DFT results

1. monoclinic Pd$_{7}$Te$_{3}$ (space group C2/m): DFT-r2SCAN density 10.45 g/cm³, energy above competing phases 102 meV/atom, cohesive energy 3.77 eV/atom, states at Fermi level 0.58 per eV per atom
2. tetragonal Os$_{4}$HfMgSc$_{4}$ (space group P4/m): DFT-r2SCAN density 10.38 g/cm³, energy above competing phases 256 meV/atom, cohesive energy 5.87 eV/atom, states at Fermi level 0.46 per eV per atom
3. trigonal Ga$_{3}$B$_{19}$N$_{16}$ (space group P$\bar{3}$m1): DFT-r2SCAN density 2.75 g/cm³, energy above competing phases 67 meV/atom, cohesive energy 6.43 eV/atom, states at Fermi level 0.03 per eV per atom
4. monoclinic Cd$_{4}$SiAs$_{4}$ (space group P2$_{1}$): r2SCAN+rVV10 density 5.87 g/cm³, energy above competing phases 31 meV/atom, cohesive energy 2.62 eV/atom
5. LuHfN2 (space group I41/amd): DFT-PBEsol density 13.16 g/cm³, energy above competing phases 22 meV/atom, states at Fermi level 0.22 per eV per atom
6. cubic Ho$_{3}$S$_{4}$ (space group I$\bar{4}$3d): DFT-r2SCAN density 7.35 g/cm³, energy above competing phases 119 meV/atom, states at Fermi level 0.60 per eV per atom
7. monoclinic LiNiCrP$_{2}$O$_{8}$ (space group Pc): r2SCAN+U density 3.80 g/cm³, energy above competing phases 13 meV/atom
8. tetragonal Ti$_{2}$ZrMgN$_{4}$ (space group P4/mmm): DFT-r2SCAN density 5.38 g/cm³, energy above competing phases 58 meV/atom, cohesive energy 6.22 eV/atom, states at Fermi level 0.24 per eV per atom
9. triclinic HgTl$_{2}$S$_{2}$ (space group P$\bar{1}$): r2SCAN+rVV10 density 8.12 g/cm³, cohesive energy 2.64 eV/atom
10. tetragonal MnCd$_{3}$O$_{4}$ (space group I4/mmm): r2SCAN+U density 7.53 g/cm³
11. Ba2SrTe3 (space group Immm): DFT-r2SCAN density 4.92 g/cm³, energy above competing phases 11 meV/atom, cohesive energy 4.20 eV/atom
12. rhombohedral Sr$_{4}$O$_{3}$ (space group R$\bar{3}$m): r2SCAN+rVV10 density 4.51 g/cm³, energy above competing phases 96 meV/atom, cohesive energy 4.84 eV/atom, states at Fermi level 0.31 per eV per atom